Compound; Space group; Case; Functional; Unpaired electron number in the q = 0 state; Unpaired electron number in the q = -1 state
Na5Pr4Si4O16F; I-4; Al substitutional on Si (AlSi); r2SCAN with HSE06 band edges; 1; 0.00